Simulation summary

At the r²SCAN on HSE06 geometries level, a defect pair of C-site Cl and a H interstitial in 4H-silicon carbide in P6_3mc (4H polytype, charge +1, spin 1/2, on the quasi-cubic site of C, about C1 symmetry, nucleus: Si with 4 C at 1.87 to 1.90 Å, 3.31 Å from the atom with the most spin) (remark: the isotropic part lacks core polarization) shows an isotropic hyperfine interaction with the ²⁹Si nucleus of -63.0 MHz and an axial spin-dipolar term b of the ²⁹Si A-tensor (A∥ = a_iso + 2b) of -2.59 MHz.